First-principles data

DFT-HSE06 predicts that the (010) surface of Ga4AlAsSb4 [Cm] (6.4 Å film) has an average nearest-neighbor distance ⟨dNN⟩ of 2.571 angstrom, a geometric slab thickness excluding atomic radii of 4.865 angstrom and a minimum distance between any two atoms of 2.432 angstrom.
DFT-PBEsol predicts that a neutral Va_Ti center in intermetallic Ti6PtAu [Pm-3] (pure-element reservoirs, 32-atom supercell) has a ΔEf of 2.58 eV.
DFT (LDA) predicts that CoGaGe (cobalt gallium germanide) [P4/nmm] has a calculated Eg of 0.00 eV.
DFT-r2SCAN gives a neutral Pt_Fe center in intermetallic TaFePt2 [P4/mmm] (supercell of 32 atoms) a density of states N(E) averaged over approximately EF ± 0.4 eV of 0.656 states/eV per atom, a DOS spin polarization near EF of 3.46 %, a total spin magnetic moment of the cell of 9.054 μB and a max. atomic spin moment ms of 2.286 μB.
r2SCAN+SOC gives a neutral Va_S center (next to 1 Cd, 2 Hg and 1 Zn) in Cd2HgZnS4 (cadmium mercury zinc sulfide) [P1] (pure-element reservoirs, 32-atom supercell) (remark: doubtful: it includes the strain energy of another functional's geometry) a ΔEf of 2.00 eV.
DFT-r2SCAN gives intermetallic Fe2RuIr8 [C2/m] (remark: not the ground state; doubtful: it includes the strain energy of another functional's geometry) an excess enthalpy over a mechanical mixture of C2/m Fe3Ir8 and C2/m Ru3Ir8 of 4.899 meV atom⁻¹.
DFT-HSE06 gives intermetallic ZrAgPdSn [F-43m] a calculated Eg of 0.00 eV.
WC predicts that a neutral Va_Y center (next to 3 Sb and 3 Te) in As1 Sb2 Te3 Y6 [P-1] (supercell of 36 atoms) has a density of states N(E) averaged over approximately EF ± 0.4 eV of 0.330 states/eV per atom.
DFT-HSE06 gives the (1 0 0) face of CaTiN2 (calcium titanium nitride) [Pmmn] (3.6 Å thick layer) a calculated Eg of 2.54 eV.
LDA (VWN) predicts that the intermetallic W2Mo(0 0 1) surface [Cmcm] (11.1 Å thick layer) (remark: doubtful: it includes the strain energy of another functional's geometry) has an E_surf of 3.52 J m⁻².
AM05 predicts that the (1 1 0) face of Zr2Ti2CrN5 (zirconium titanium chromium nitride) [I4mm] (8.7 Å thick layer) (remark: not the ground state; doubtful: it includes the strain energy of another functional's geometry) has an E_surf of 1.32 J m⁻².
PBEsol+DMFT gives intermetallic Mn2CoAl [F-43m] a largest lasting magnetic moment of any d shell in the paramagnetic regime of 3.165 μB and a maximum equal-time d-shell moment of 3.419 μB.
TM predicts that Zn substituting for Zr in Co2ZrSi2 [I4/mmm] (1 in 5) has a density of states N(E) averaged over approximately EF ± 0.4 eV of 0.512 states/eV per atom.
HISS predicts that the (0 1 0) face of BaSrCrO4 (barium strontium chromium oxide) [P21/m] (5.8 Å thick layer) has an E_vac − E_VBM of 5.51 eV.
DFT-r2SCAN predicts that 6H-BaFeO3 [P63/mmc] has a density of states N(E) averaged over approximately EF ± 0.4 eV of 0.233 states/eV per atom, a DOS spin polarization near EF of -90.77 % and a max. atomic spin moment ms of 3.766 μB.
r2SCAN+D4 predicts that Ba2SrS3 (barium strontium sulfide) [Immm] (remark: doubtful: it includes the strain energy of another functional's geometry) has a formation enthalpy of -2.47 eV atom⁻¹.